- Li3BiMnO6 (space group C2): r²SCAN+U mean electron mass 1.20 electron masses
- KBC9N3F5 (space group P21/c): r²SCAN mean electron mass 1.40 electron masses
- ordered Hg0.5Zn0.5Se (space group Pna21): r²SCAN+rVV10 mean electron mass 0.06 electron masses
- Sr3LuCrO6 (space group R-3c): r²SCAN+U mean electron mass 2.30 electron masses
- AgBiP2S6 (space group P-1): r²SCAN+rVV10 mean electron mass 0.44 electron masses
- K3Bi2PuS6 (space group C2/m): r²SCAN+rVV10 mean electron mass 13.00 electron masses
- SrPb3Se4 (space group I4/mmm): r²SCAN+rVV10 mean electron mass 0.18 electron masses
- Pb4Zr2Sb2O13 (space group Imm2): r²SCAN mean electron mass 0.38 electron masses